Calculated properties

Crystal & Space group & Method & Result \\
\hline
monoclinic cobalt rhodium zirconium telluride (CoRhZrTe6) & Cm & r2SCAN+rVV10 & net magnetization 0.00 μB per atom \\
GeV$_{2}$Se$_{5}$ & P2$_{1}$/m & r2SCAN+rVV10 & largest site-resolved magnetic moment 1.83 μB; magnetisation μ$_{0M}$ 0.00 T; E(lowest non-FM order) − E(FM) -1 meV per magnetic atom \\